O vacancy close to the Ge(001)/SiO<sub>2</sub> interface, 0.5 Å into the amorphous SiO2 from interface 1, total charge +1, reaction: Si-H-Ge → Si-Ge + H on a nearby anion by r²SCAN (remark: one path at one site in one model; the products have a lower arrangement; not checked against measurements) -> reverse reaction barrier 1.77 eV, reaction energy (negative = exothermic) -0.04 eV